BiScO<sub>4</sub> (Cmmm) / r2SCAN / energy of formation: -2.1 eV per atom
ScPtH<sub>3</sub> (Cmcm) / r2SCAN / energy of formation: -0.6 eV per atom
CeRhIn (P-62m) / PBEsol / energy of formation: -0.7 eV per atom
K<sub>2</sub>Be(CN<sub>2</sub>)<sub>2</sub> (I-42d) / r2SCAN / energy of formation: -0.6 eV per atom
GaAlTeO<sub>6</sub> (P312) / r2SCAN / energy of formation: -1.9 eV per atom
AlB<sub>2</sub> (P6/mmm) / r2SCAN / energy of formation: -0.1 eV per atom [measured: formation enthalpy = -16 kcal/mol (298 K)]
WMoTe<sub>4</sub> (P-6m2) / rev-vdW-DF2 / energy of formation: -0.2 eV per atom
Li3CuNb4O8 (P63/mmc) / r²SCAN+rVV10 / energy of formation: -2.4 eV per atom
Ca<sub>2</sub>SnO<sub>4</sub> (Pbam) / r²SCAN+rVV10 / energy of formation: -2.8 eV per atom
Y<sub>4</sub>H<sub>5</sub> (P-42m) / r2SCAN / energy of formation: -0.6 eV per atom
BaZnSi (P63/mmc) / r²SCAN+rVV10 / energy of formation: -0.5 eV per atom
Ba<sub>3</sub>In<sub>2</sub>O<sub>6</sub> (I4/mmm) / HSE06 / energy of formation: -2.2 eV per atom